Within PET-OMAD-S (machine-learned potential), NaAgCu2Zr2S6 (space group C2/m) (2 + 2 superlattice) is found to have a volume per atom of 18.2 Å3/atom. Within DFT-PBEsol, AgAuAl2S4 (space group P3m1, No. 156) (2:2 superlattice) is found to have a volume per atom of 17.8 Å3/atom. Within MACE-MPA-0 (machine-learned potential), Er2Ir3Ga (space group R-3m, No. 166) is found to have a volume per atom of 17.9 Å3/atom. Within r2SCAN+D3(BJ), NbVSe4 (space group R3m, No. 160) (1:1 superlattice) is found to have a volume per atom of 21.0 Å3/atom. Within PET-MAD-S 1.6 (machine-learned potential), BaGaSnH (space group P3m1) is found to have a volume per atom of 24.1 Å3/atom. Within DFT (r2SCAN), ordered Sn0.5Ge0.5Se0.5Te0.5 (space group R3m, No. 160) is found to have a volume per atom of 28.2 Å3/atom. MgFePt2 (space group Pmmm) was studied in PET-OMat-S (machine-learned potential), where its volume per atom equals 15.0 Å3/atom. Ag2AlGaO4 (space group P-6m2) (2 + 2 superlattice) was studied in MACE-MPA-0 (machine-learned potential), where its volume per atom equals 12.0 Å3/atom. Cu2TlInSe4 (space group I-4, No. 82) (1:1 superlattice) was studied in PET-OMat-S (machine-learned potential), where its volume per atom equals 26.0 Å3/atom. Within DFT (r2SCAN), YPtPdIn (space group P63mc, No. 186) is found to have a volume per atom of 20.2 Å3/atom. ordered Cs0.5Rb0.5ZnP (space group P-3m1, No. 164) was studied in PET-OMat-S (machine-learned potential), where its volume per atom equals 28.1 Å3/atom. TiGeO4 (space group I41/amd) was studied in MACE-MPA-0 (machine-learned potential), where its volume per atom equals 10.8 Å3/atom.